DFT results

crystal  symmetry  theory  cell volume per atom [Å³/atom]
Ru2Si  Pnma, orthorhombic  DFT (r2SCAN)  13.0
Li2PtIn  F-43m, cubic  DFT (PBEsol)  15.6